First-principles data

| formula | case | functional | remark | forward intrinsic coercive field (maximum-slope estimate from the switching path) [MV/cm] | backward intrinsic coercive field (maximum-slope estimate from the switching path) [MV/cm] |
|---|---|---|---|---|---|
| wurtzite AlN with 41.7% Sc on the cation sublattice | (0001) film, +1% biaxial strain, Al28Sc20N48 SQS cell, homogeneous polarization switching via the h-BN-like structure | LDA | the same calculation in r2SCAN+rVV10 missed its lab check; real films switch at far lower fields | 7.7 | 8.0 |